1. Ag4Si (Cc, #9), Al at the Si position (Al_Si), 1 out of 6: BEEF-vdW density of states within about 0.4 eV of the Fermi level 0.226 states/eV per atom
2. LaAu5 (P6/mmm, #191), Zn at the Au position (Zn_Au) (6-fold site), with 3.33% zinc: AM05 density of states within about 0.4 eV of the Fermi level 0.542 states/eV per atom